Simulation summary

Formula, Functional, Remark, Result
film of SnTe(110) on CuInS2(110), r2SCAN+rVV10, -, interface separation energy 0.521 J/m²; minimum distance across the interface d_min 2.65 Å; interfacial dipole energy -0.517 eV
"film of Ru2Si(010) on Cu(100), coincidence cell 3", r2SCAN+rVV10, -, interface separation energy 3.61 J/m²; minimum distance across the interface d_min 2.28 Å; contact potential difference V_CPD 0.255 eV
film of SnO2(100) on Na2O(111), r2SCAN+rVV10, -, interface separation energy 0.723 J/m²; minimum distance across the interface d_min 2.23 Å; interfacial dipole energy 2.92 eV
Sn(100) on a rock salt-structured HfC(001) substrate, r2SCAN+rVV10, -, work of interfacial separation per unit area 1.34 J/m²; work of adhesion (capped at twice the metal surface energy) 1.19 J/m²; contact angle θ 0 °; interfacial distance 2.52 Å
film of Sn(100) on CoGa(110), r2SCAN+rVV10, -, interface separation energy 1.74 J/m²; minimum distance across the interface d_min 2.63 Å; contact potential difference V_CPD -0.882 eV
film of Nb4O5(100) on NbC(100), r2SCAN+rVV10, -, interface separation energy 3.07 J/m²; minimum distance across the interface d_min 2.12 Å; contact potential difference V_CPD 0.671 eV
film of MnPt(001) on BaNb4O6(001), r2SCAN+rVV10, -, interface separation energy 2.12 J/m²; minimum distance across the interface d_min 2.08 Å; contact potential difference V_CPD 1.07 eV
film of MgB2(10-10) on tetragonal ZrO2(101), r2SCAN+rVV10, this method failed a lab check: work of separation, interface separation energy 2.12 J/m²